crystal	symmetry	case	method	remark	²⁷Al isotropic hyperfine coupling constant [MHz]	axial part b of the aluminum-27 hyperfine interaction (A∥ = A_iso + 2b) [MHz]
wurtzite aluminium nitride	-	Ga–Li complex (Ga_Al–Li_Al), charge +1, spin 3/2, about Cs symmetry, nucleus: Al with 4 N at 1.87 to 1.89 Å, 3.81 Å from the atom with the most spin, mean of 2 alike	DD-PBE0 on HSE06 geometries	the isotropic part lacks core polarization	-8.77	0.41
alpha-aluminium oxide	R-3c	Mo at the Al position (Mo_Al), charge +2, spin 1/2, about C1 symmetry, nucleus: Al with 6 O at 1.80 to 2.06 Å, 2.89 Å from the atom with the most spin	r²SCAN on HSE06 geometries	the isotropic part lacks core polarization	21.4	1.27